{"formula": "BiGaO3", "sg": "No. 62", "xc": "r2SCAN+U+rVV10, without spin-orbit coupling, averaged at 300 K, over all directions", "mean hole effective mass mh* [m_0]": 1.39}
{"formula": "Bi2O2(TeO3)", "sg": "Aem2", "xc": "r2SCAN, averaged at 300 K, over all directions", "mean hole effective mass mh* [m_0]": 2.08}
{"formula": "wadeite-type K2TiSi3O9", "xc": "r2SCAN+rVV10, averaged at 300 K", "mean hole effective mass mh* [m_0]": 4.48}
{"formula": "SrAl2O4", "sg": "P21", "xc": "r2SCAN, averaged at 300 K, over all directions", "mean hole effective mass mh* [m_0]": 6.99}
{"formula": "Li3PaS4", "sg": "No. 13", "xc": "r2SCAN+rVV10, without spin-orbit coupling, averaged at 300 K, over all directions", "mean hole effective mass mh* [m_0]": 1.46}
{"formula": "Pr3Re2O10", "sg": "No. 12", "xc": "r2SCAN+rVV10, without spin-orbit coupling, averaged at 300 K, over all directions", "mean hole effective mass mh* [m_0]": 8.84}
{"formula": "Ho2Mn2O7 pyrochlore", "xc": "r2SCAN+rVV10, without spin-orbit coupling, averaged at 300 K, over all directions", "mean hole effective mass mh* [m_0]": 2.22}
{"formula": "HgZn4S5", "sg": "R3m", "xc": "r2SCAN+rVV10, without spin-orbit coupling, averaged at 300 K, over all directions", "mean hole effective mass mh* [m_0]": 1.31}
{"formula": "KCu2NbS4", "sg": "No. 40", "xc": "r2SCAN, averaged at 300 K, over all directions", "mean hole effective mass mh* [m_0]": 1.71}
{"formula": "BiCdS2Cl", "sg": "No. 62", "xc": "r2SCAN+rVV10, averaged at 300 K", "mean hole effective mass mh* [m_0]": 2.25}
{"formula": "Ba2CdS3", "sg": "No. 62", "xc": "r2SCAN+rVV10, averaged at 300 K", "mean hole effective mass mh* [m_0]": 1.43}
{"formula": "Mg2CdS3", "sg": "No. 9", "xc": "r2SCAN+rVV10, averaged at 300 K", "mean hole effective mass mh* [m_0]": 1.41}
{"formula": "CsTlO2", "sg": "No. 194", "xc": "r2SCAN, averaged at 300 K, over all directions", "mean hole effective mass mh* [m_0]": 2.10}
{"formula": "olivine-type Mg2SiS4", "xc": "r2SCAN, averaged at 300 K, over all directions", "mean hole effective mass mh* [m_0]": 1.11}
{"formula": "Sr2DyRuO6", "sg": "No. 12", "xc": "r2SCAN+rVV10, without spin-orbit coupling, averaged at 300 K, over all directions", "mean hole effective mass mh* [m_0]": 3.97}
{"formula": "Bi3InTa4O16", "sg": "No. 1", "xc": "r2SCAN+rVV10, without spin-orbit coupling, averaged at 300 K, over all directions", "mean hole effective mass mh* [m_0]": 2.68}